A Ga atom (bonded to 4 O and 1 H; to 4 O without the defect; 1.80 Å from the defect) at an O vacancy holding one H (charge +1; as H on metal; the missing O was bonded to 1 In and 2 Zn; nearest metals Zn at 1.8 Å, In at 2.2 Å, Zn at 2.3 Å, In at 2.8 Å and Ga at 3.1 Å) in amorphous InGaZnO4 (cooled at 270 K/ps) was studied in DFT (r2SCAN) (remark: such values missed their lab check; a learned potential made the glass; includes a lasting rearrangement of the glass), where its quadrupole coupling C_Q of ⁷¹Ga equals -21.5 MHz and its field-gradient asymmetry η equals 0.65.